DFT results

baddeleyite (ZrO2), Cl-O pair (Cl_{O}–O_{i}), charge -2, spin 1/2, on the O site with 3 Zr at a mean 2.09 Å, about C1 symmetry, nucleus: Zr with 6 O at 2.11 to 2.28 Å and 1 Cl at 2.48 Å, with the most spin / HSE (remark: hardly checked against measurements for such a metal; much of the isotropic part may be the PAW potential's error; the isotropic part is numerically unsure by about 3 MHz; the orbital term is left out, and may be large; the isotropic part lacks core polarization) / a_iso(⁹¹Zr) 71.8 MHz